[r2SCAN] SmBi2O4I [P4/mmm] (remark: 4f levels left out): theoretical fundamental gap including spin–orbit effects = 1.28 eV, theoretical lowest direct bandgap including spin-orbit interaction = 1.48 eV
[HSE06] TlSm2F7 [Cmmm] (remark: 4f levels left out): theoretical fundamental gap including spin–orbit effects = 6.38 eV, theoretical lowest direct bandgap including spin-orbit interaction = 6.60 eV
[r²SCAN+rVV10] Rb3AcNp2S6 [C2/m]: theoretical fundamental gap including spin–orbit effects = 0.61 eV
[HSE06] Cs3Tm2BiTe6 [C2/m] (remark: 4f levels left out): theoretical fundamental gap including spin–orbit effects = 1.95 eV, theoretical lowest direct bandgap including spin-orbit interaction = 2.02 eV
[r²SCAN+rVV10] Cs3Ce2NpTe6 [C2/m]: theoretical fundamental gap including spin–orbit effects = 0.88 eV
[GW (G0W0 from r²SCAN)] VO2 [C2/m]: theoretical fundamental gap including spin–orbit effects = 0.56 eV; vs expt.: VO2 (monoclinic): band gap = 0.6 eV (semiconducting phase, approximate value)
[HSE06] K3Dy2BiTe6 [C2/m] (remark: 4f levels left out): theoretical fundamental gap including spin–orbit effects = 1.93 eV, theoretical lowest direct bandgap including spin-orbit interaction = 1.95 eV
[HSE06] Na2NdBiS4 [P2/m] (remark: 4f levels left out): theoretical fundamental gap including spin–orbit effects = 2.12 eV, theoretical lowest direct bandgap including spin-orbit interaction = 2.36 eV
[HSE06] K3Tb2BiTe6 [C2/m] (remark: 4f levels left out): theoretical fundamental gap including spin–orbit effects = 1.93 eV, theoretical lowest direct bandgap including spin-orbit interaction = 1.95 eV
[r²SCAN+rVV10] RbNaIrCl6 [P312]: theoretical fundamental gap including spin–orbit effects = 0.54 eV
[HSE06] Cs3PmBi2Te6 [C2/m] (remark: 4f levels left out): theoretical fundamental gap including spin–orbit effects = 1.57 eV, theoretical lowest direct bandgap including spin-orbit interaction = 1.71 eV
[HSE06] ErBiCl6 [C2] (remark: 4f levels left out): theoretical fundamental gap including spin–orbit effects = 3.90 eV, theoretical lowest direct bandgap including spin-orbit interaction = 3.97 eV